DFT results

the reaction Ta(NH3)Cp(CO)* → Ta(NH3)(Cp)* + CO* on N-terminated ε-TaN(10-11) was studied in rev-vdW-DF2, where its transition-state Ta–C bond length for the bond being broken equals 3.25 Å, its magnitude of the imaginary frequency at the transition state in the rigid-slab approximation equals 72 cm-1, its net adsorbate charge at the transition state from Bader analysis equals -0.84 e and its E_ZPE(TS) − E_ZPE(IS) equals 0.00 eV.